Simulation summary

HSE06-D3(BJ)//r2SCAN+rVV10 gives the reaction MoCl5 → MoCl4* + Cl* at a full inhibitor layer of ethanol (bound by EtOH + OH* → C2H5O* + H2O; 4.7 per nm²), less one molecule per cell, on amorphous Ta2O5 surface with an OH density of 4.7 nm⁻² (supercell area of 1.27 nm²) (remark: not checked against measurements; from a constrained structure, not a true saddle; one patch of a glass that a learned potential made; the slab has a lower form) a ΔE_TS (vs. separated reactants) of -0.06 eV and an energy barrier with respect to the adsorbed state of 1.21 eV.

HSE06-D3(BJ)//r2SCAN+rVV10 predicts that the reaction Ru(tmm)(CO)3 → Ru(tmm)(CO)2* + CO (Ru(tmm)(CO)3 = tricarbonyl(trimethylenemethane)ruthenium) at a full inhibitor layer of benzoic acid (bound by PhCOOH + NH2* → C7H5O2* + NH3; 4.3 per nm²), less one molecule per cell, on amorphous Si3N4 with 4.3 NH2 and 4.3 NH per nm² (1.16 nm² cell) (remark: not checked against measurements; a higher saddle may lie on the way; from a constrained structure, not a true saddle; its edge-sharing tetrahedra may be unusually reactive; one patch of a glass that a learned potential made; the slab has a lower form) has a ΔE_TS (vs. separated reactants) of 2.76 eV, an energy barrier with respect to the adsorbed state of 3.36 eV and a ΔE_TS, inhibited minus uninhibited surface, each at its best site of 1.91 eV.

ωB97M-V//r2SCAN+rVV10 gives the reaction O-H* + Ru(EtCp)2 → O-Ru(EtCp)* + EtCpH (Ru(EtCp)2 = bis(ethylcyclopentadienyl)ruthenium) at a full inhibitor layer of acetic acid (bound by AcOH + OH* → C2H3O2* + H2O; 3.4 per nm²) on amorphous SiO2 with 4.1 OH per nm² (1.45 nm² cell) (remark: not checked against measurements; one patch of a glass that a learned potential made; the slab has a lower form) a ΔE_TS (vs. separated reactants) of 2.42 eV, an energy barrier with respect to the adsorbed state of 3.34 eV, an energy change of reaction from isolated reactants to adsorbed products of 1.54 eV and a net reaction energy with reactants and products at infinite separation of 1.95 eV.

ωB97M-V//r2SCAN+rVV10 predicts that the reaction Hf(NEtMe)4 → HfC12H32N4(H)* (in which the surface's O-H bond parts, with what it took from the surface in brackets; Hf(NEtMe)4 = tetrakis(ethylmethylamido)hafnium) at a full inhibitor layer of bis(dimethylamino)dimethylsilane (bound by SiMe2(NMe2)2 + H* → SiC4H12N* + C2H7N; 1.7 per nm²) on amorphous HfO2 surface with an OH density of 6.7 nm⁻² (supercell area of 1.19 nm²) (remark: not checked against measurements; one patch of a glass that a learned potential made) has a ΔE_TS (vs. separated reactants) of -0.64 eV, an energy barrier with respect to the adsorbed state of 0.53 eV and a ΔE_TS, inhibited minus uninhibited surface, each at its best site of 1.01 eV.

r2SCAN+rVV10 predicts that the reaction Hf(NMe2)4 → Hf(NMe2)3* + NMe2* (Hf(NMe2)4 = tetrakis(dimethylamido)hafnium) at a full inhibitor layer of iodoethane (bound by EtI → C2H5* + I*; 2.7 per nm²), less one molecule per cell, on bare copper(111) (supercell area of 1.48 nm²) (remark: not checked against measurements; the inhibitors move aside, over an unknown barrier) has a ΔE_TS (vs. separated reactants) of -0.01 eV, an energy barrier with respect to the adsorbed state of 1.08 eV and an energy change of reaction from isolated reactants to adsorbed products of -0.05 eV.

rev-vdW-DF2//r2SCAN+rVV10 predicts that the reaction O-H* + Mo(C6H6)2 → O-Mo(C6H6)(C6H6·H)* on Cu2O(100) surface bearing 5.6 bridging OH groups per nm², representing the native oxide of copper (supercell area of 1.43 nm²) (remark: r2SCAN+rVV10 missed its lab check on barriers; a lower path may exist; a structure isn't fully relaxed) has a ΔE_TS (vs. separated reactants) of 0.83 eV.

rev-vdW-DF2//r2SCAN+rVV10 predicts that the reaction Mo(CO)6 → Mo(CO)5* + CO* at a full inhibitor layer of butanethiol (bound by BuSH → C4H9S* + ½ H2; 5.9 per nm²) on bare molybdenum(110) (supercell area of 1.54 nm²) (remark: not checked against measurements; a higher saddle may lie on the way; the inhibitors move aside, over an unknown barrier; the top may be a constrained point on the way into the layer) has a ΔE_TS (vs. separated reactants) of 1.73 eV and a ΔE_TS, inhibited minus uninhibited surface, each at its best site of 6.36 eV.

HSE06-D3(BJ)//r2SCAN+rVV10 predicts that the reaction O-H* + Ti(NMe2)4 → O-Ti(NMe2)3* + HNMe2 (Ti(NMe2)4 = tetrakis(dimethylamido)titanium) at a full inhibitor layer of acetic acid (bound by AcOH + OH* → C2H3O2* + H2O; 4.1 per nm²), less one molecule per cell, on amorphous TiO2 surface with an OH density of 4.1 nm⁻² (supercell area of 1.46 nm²) (remark: not checked against measurements; from a constrained structure, not a true saddle; one patch of a glass that a learned potential made) has a ΔE_TS (vs. separated reactants) of -0.91 eV.

optB88-vdW//r2SCAN+rVV10 predicts that the reaction Ru(EtCp)2 → Ru(EtCp)* + EtCp* (Ru(EtCp)2 = bis(ethylcyclopentadienyl)ruthenium) at a full inhibitor layer of butanal (bound by butanal → C4H7O* + ½ H2; 4.0 per nm²) on bare tungsten(110) (supercell area of 1.48 nm²) (remark: not checked against measurements; from a constrained structure, not a true saddle; the inhibitors move aside, over an unknown barrier) has a ΔE_TS (vs. separated reactants) of 4.94 eV, an energy barrier with respect to the adsorbed state of 5.82 eV and a ΔE_TS, inhibited minus uninhibited surface, each at its best site of 7.70 eV.

ωB97M-V//r2SCAN+rVV10 predicts that the reaction [C4H11O3Si]* + Mo(CO)6 → [C4H11O3Si]Mo(CO)5* + CO at a full inhibitor layer of butyltrihydroxysilane (bound by Si(nBu)(OH)3 + OH* → SiC4H11O3* + H2O; 3.6 per nm²), less one molecule per cell, on amorphous Al2O3 surface with an OH density of 7.2 nm⁻² (supercell area of 1.11 nm²) (remark: not checked against measurements; one patch of a glass that a learned potential made; the reference layer relaxed to a lower form; the slab has a lower form) has a ΔE_TS (vs. separated reactants) of 0.51 eV, an energy barrier with respect to the adsorbed state of 1.31 eV, an energy change of reaction from isolated reactants to adsorbed products of -0.06 eV and a net reaction energy with reactants and products at infinite separation of 0.13 eV.

rev-vdW-DF2//r2SCAN+rVV10 predicts that the reaction Hf(NMe2)4 → Hf(NMe2)3* + NMe2* (Hf(NMe2)4 = tetrakis(dimethylamido)hafnium) at a full inhibitor layer of ethanol (bound by EtOH + OH* → C2H5O* + H2O; 3.4 per nm²), less one molecule per cell, on amorphous MoO3 with 4.1 OH per nm² (a model of molybdenum's native oxide) (1.46 nm² cell) (remark: not checked against measurements; from a constrained structure, not a true saddle; one patch of a glass that a learned potential made) has a ΔE_TS (vs. separated reactants) of -1.48 eV and a ΔE_TS, inhibited minus uninhibited surface, each at its best site of -0.40 eV.

optB88-vdW//r2SCAN+rVV10 gives the reaction MoCl5 → MoCl4* + Cl* at a full inhibitor layer of ethanol (bound by EtOH → C2H5O* + ½ H2; 6.7 per nm²), less one molecule per cell, on clean TiN(100) (supercell area of 1.78 nm²) (remark: not checked against measurements; from a constrained structure, not a true saddle) a ΔE_TS (vs. separated reactants) of -1.82 eV, an energy barrier with respect to the adsorbed state of 0.61 eV and a ΔE_TS, inhibited minus uninhibited surface, each at its best site of 3.25 eV.

rev-vdW-DF2//r2SCAN+rVV10 predicts that the reaction SiH3(NiPr2) → SiH2(NiPr2)* + H* (SiH3(NiPr2) = (diisopropylamino)silane) at a full inhibitor layer of (dimethylamino)trimethylsilane (bound by SiMe3(NMe2) → SiC5H14N* + ½ H2; 1.9 per nm²) on bare ruthenium(0001) (supercell area of 1.57 nm²) (remark: not checked against measurements; other bonds change too; the inhibitors move aside, over an unknown barrier) has a ΔE_TS (vs. separated reactants) of -2.08 eV and an energy change of reaction from isolated reactants to adsorbed products of -2.27 eV.

rev-vdW-DF2 on r2SCAN+rVV10 geometries predicts that the reaction P=O + H2O → P(OH)-OH of one molecule with one P=O bond in borophosphosilicate glass (BPSG) with 3 B and 2 P atoms per 14 Si atoms (Si28B6P4O75 cell) (at one 1.46 Å bond picked for a low product, with the attacked P bonded to 4 O, and the double bond's O to 1 P) (remark: barely checked against measurements; the glass is a bond-switching model; probably about 0.2 eV too low, to judge by coupled cluster on molecules) has a saddle-point energy (isolated molecule + pristine glass taken as zero) of 1.51 eV.

PBE0-D3(BJ) on r2SCAN+rVV10 geometries predicts that the reaction Si-N + HF → Si-F + H-N of one molecule with one Si-N bond in hydrogenated amorphous silicon carbonitride (a-SiCN:H, 39 at.% H, Si36N22C28H54 cell) (averaged over 3 representative bonds) (remark: barely checked against measurements; the glass is a bond-switching model; probably about 0.2 eV too low, to judge by coupled cluster on molecules; at some sites the attacked bond doesn't fully break; at some sites a higher saddle may lie on the way) has a saddle-point energy (isolated molecule + pristine glass taken as zero) of 0.89 eV and an energy barrier relative to the most stable pre-reaction complex at the bond of 1.33 eV.

r2SCAN on r2SCAN+rVV10 geometries gives the reaction Si-O + HCl → Si-Cl + H-O of one molecule with one Si-O bond in organosilicate glass (SiCOH) with CH2 as a quarter of its bridges (modelled as Si32C16O48H32) (at one 1.62 Å bond picked as typical, with the attacked Si bonded to 3 O and 1 C, and the leaving O to 2 Si at an angle of 142° to the bond) (remark: barely checked against measurements; the glass is a bond-switching model; probably about 0.2 eV too low, to judge by coupled cluster on molecules; the highest of 2 saddles; the attacked bond doesn't fully break; a higher saddle may lie on the way) a saddle-point energy (isolated molecule + pristine glass taken as zero) of 2.20 eV and an energy barrier relative to the most stable pre-reaction complex at the bond of 2.20 eV.

HSE06-D3(BJ)//r2SCAN+rVV10 gives the reaction Hf(MeCp)2Me(OMe) → Hf(MeCp)2(OMe)* + Me* (Hf(MeCp)2Me(OMe) = methoxo(methyl)bis(methylcyclopentadienyl)hafnium) on hydroxylated monoclinic ZrO2(-111), with 4.5 bridging OH per nm² (1.33 nm² cell) (remark: r2SCAN+rVV10 missed its lab check on barriers) a ΔE_TS (vs. separated reactants) of -0.80 eV.